Simulation summary

rhombohedral ZnMgO2 in R-3m, No. 166 / DFT (PBEsol) / shear modulus (Hill average): 85.97 GPa / Young's modulus (Hill average): 221.3 GPa / energy relative to the Pmm2 structure: -21.89 meV/atom
CuPt-type GaInAs2 / DFT (PBEsol) (remark: doubtful) / shear modulus (Hill average): 30.96 GPa / Young's modulus (Hill average): 79.24 GPa / elastic constant C11: 104.0 GPa / elastic constant C12: 40.39 GPa / elastic constant C13: 32.69 GPa / elastic constant C33: 120.3 GPa